Crystal	System	Method	Remark	log10 of the equilibrium site occupancy (fraction of sites) by the intact molecule at 250 °C, neglecting reactions
Cu2O(100) with 5.6 bridging OH per nm² (a model of copper's native oxide), carrying the product of O-H* + CoCp2 → O-Co(C5H5)* + CpH	H2 adsorbed, A = 1.43 nm², P = 10 Pa	transition-state theory on optB88-vdW//r²SCAN+rVV10	not checked against measurements; a bond of the adsorbed molecule is much longer than in the gas; the precursor's own reaction is doubtful	-9.1
wurtzite CoO(0001) with 5.7 bridging OH per nm² (a model of cobalt's native oxide)	tetrakis(dimethylamido)hafnium adsorbed on a full inhibitor layer of (dimethylamino)trimethylsilane (bound by SiMe3(NMe2) + H* → SiC3H9* + C2H7N; 2.8 per nm²), less one molecule per cell,, 1.40 nm² cell, gas at 10 Pa	transition-state theory on optB88-vdW//r²SCAN+rVV10	not checked against measurements; this method nearly closes the oxide's gap; with estimated vibrations	-14.1